orthorhombic Gd2BaS4 (space group Pnma, no. 62) by r2SCAN (remark: the magnetic order is undecided) -> largest atomic moment 6.96 μB, magnetisation 0.00 T, lead of parallel spins over the best other order -1 meV per magnetic atom